Computed values

α-cesium tetraiodocadmate, indium at the cadmium position (InCd), 1 out of 4 by r2SCAN meta-GGA -> total spin magnetic moment of the cell 1 μB, maximum atom-resolved spin moment 0.288 μB